Calculated properties

[optB86b-vdW on r²SCAN geometries] HfN [Fm-3m], Ga migration by the vacancy mechanism, on N's site, paired with a vacancy of N (remark: the same calculation in r2SCAN missed its lab check): Q at fixed vacancy concentration = 3.23 eV